crystal, symmetry, theory, reflectance at 450 nm [%], reflectance at 550 nm [%], reflectance at 633 nm [%], reflectance at 650 nm [%]
orthorhombic Sc5MgAu6, Immm, r²SCAN, 30, 38, 52, 55
rhombohedral LiV2O4, R-3m, r2SCAN+U, 13, 8, 4, 6
tetragonal YRhGa6, P4/mmm, r²SCAN, 57, 60, 58, 58
hexagonal Ca2YCu9, P63/mmc, r²SCAN, 53, 62, 67, 69
tetragonal Pd5InAs, P4/mmm, r²SCAN, 58, 66, 65, 64
tetragonal Pd7SnAs2Te2, I4/mmm, r²SCAN, 62, 69, 69, 69
Sc2MgPd2, Immm, r²SCAN, 40, 45, 54, 55
Y4SbSe3, Cmmm, r2SCAN+rVV10, 22, 19, 27, 32
orthorhombic MgPdAl, Pbcm, r²SCAN, 58, 61, 65, 66
monoclinic Y6RhP2S3, C2/m, r²SCAN, 30, 31, 30, 29
tetragonal Y2Mg3, P4/mmm, r²SCAN, 58, 59, 62, 63
tetragonal La4ZrAs5, I4, r2SCAN+rVV10, 37, 38, 38, 38
BaAuSb3, P21/m, r2SCAN+rVV10, 54, 53, 55, 56
Hf2Al, I4/mcm, r²SCAN, 50, 49, 44, 45
cubic CuBe, Pm-3m, r²SCAN, 83, 96, 96, 97
cubic disilver selenide, Fm-3m, r²SCAN, 23, 26, 30, 31